According to DD-RSH-CAM, interstitial molybdenum (Mo_{i}) in greenockite (cadmium sulfide) (remark: a lower state may be missing; this method missed its lab check on levels) has a spectral width of the emission at T = 300 K (h⁺ capture, initial q = +2) of 0.54 eV.